With DFT-PBEsol, we obtain for I substituting for Te in La3RuTe in C2/m (1 in 6) a mean density of states in a window of roughly ±0.4 eV centred on E_F of 0.737 states/eV per atom.
With SG4, we obtain for a neutral Mg vacancy (next to 2 Cu and 10 Mg) in Mg14CuAl in P-6m2 (48-atom cell) a mean density of states in a window of roughly ±0.4 eV centred on E_F of 0.362 states/eV per atom.
Calculations on the Ni_Rh defect in RhPtGe in F4̄3m, no. 216 (1 in 8) with r2SCAN-L yield a mean density of states in a window of roughly ±0.4 eV centred on E_F of 0.334 states/eV per atom.
With r2SCAN-L, we obtain for the Fe_Mn defect (next to 1 Ag, 5 Mn and 8 Pd) in Mn₄Pd₅Ag in P4/mmm, no. 123 (25% Fe) (remark: not the ground state) a mean density of states in a window of roughly ±0.4 eV centred on E_F of 0.513 states/eV per atom, a near-E_F spin polarization of -48.51 %, a net spin magnetization integrated over the cell of 16.91 Bohr magnetons and a maximum spin magnetic moment on a single atom of 4.057 Bohr magnetons.
With DFT-PBEsol, we obtain for the Zn_Ni defect (site 3 of 4) in Ni₄Cu₃Al₇ in Amm2, no. 38 (25% Zn) a mean density of states in a window of roughly ±0.4 eV centred on E_F of 0.302 states/eV per atom.
With DFT (r2SCAN), we obtain for the neutral Vac_N defect in ZrTiN in C2/m, no. 12 (36-atom cell) a mean density of states in a window of roughly ±0.4 eV centred on E_F of 0.694 states/eV per atom.
With DFT-PBEsol, we obtain for RuPt₈ in I4/mmm, no. 139 a mean density of states in a window of roughly ±0.4 eV centred on E_F of 1.501 states/eV per atom.
Calculations on Ti₃MoSi₄ in Cmc2₁, no. 36 with hybrid DFT (HSE06) yield a mean density of states in a window of roughly ±0.4 eV centred on E_F of 0.455 states/eV per atom.
Calculations on CaYPd₆ in P6̄m2, no. 187 with DFT-PBEsol yield a mean density of states in a window of roughly ±0.4 eV centred on E_F of 0.763 states/eV per atom.
Calculations on the Zn_In defect in Cd₃In in P4/mmm, no. 123 (under +0.8% of biaxial strain in the (001) plane, 25% Zn) with MS-PBEl (remark: doubtful) yield a mean density of states in a window of roughly ±0.4 eV centred on E_F of 0.315 states/eV per atom.
With DFT-PBEsol, we obtain for the neutral Vac_Ge defect in SrMgZn₂Ge₂ in P3̄m1, no. 164 (24-atom cell) a mean density of states in a window of roughly ±0.4 eV centred on E_F of 0.240 states/eV per atom.
With DFT-PBEsol, we obtain for Ti₅NbC₂As₂ in Amm2, no. 38 a mean density of states in a window of roughly ±0.4 eV centred on E_F of 0.459 states/eV per atom and an excess enthalpy over a mechanical mixture of Cmcm Nb₃CAs and Cmcm Ti₃CAs of -9.577 meV per atom.